orthorhombic Ca₂NbO₄ (Pbam, #55) by r2SCAN => net moment 0.00 μB per atom
rhombohedral NaGa₃N₃H (R3m, #160) by HSE06 => net moment 0.00 μB per atom
orthorhombic lead bromochloride (Pnma, #62) by r2SCAN => net moment 0.00 μB per atom
HfC (P63/mmc) by r2SCAN+rVV10 => net moment 0.00 μB per atom
orthorhombic GaAlI₄ (Pnna, #52) by r2SCAN => net moment 0.00 μB per atom
SrAg6Al4Ge2O12 (C2/m) by r2SCAN => net moment 0.00 μB per atom
PtGeIrAsS2 (Pca21) by r2SCAN+rVV10 => net moment 0.00 μB per atom
monoclinic YFe₃RhAs₁₂ (P2/c, #13) by r2SCAN => net moment 0.00 μB per atom
ZrBeB (P-6m2) by r2SCAN => net moment 0.00 μB per atom
monoclinic CuZn₂ (P2₁/m, #11) by r2SCAN+rVV10 => net moment 0.00 μB per atom
inverse spinel magnesium aluminate (P4₁22, #91) by r2SCAN => net moment 0.00 μB per atom
PbSn2PoTe2 (P3m1) by r2SCAN+rVV10 => net moment 0.00 μB per atom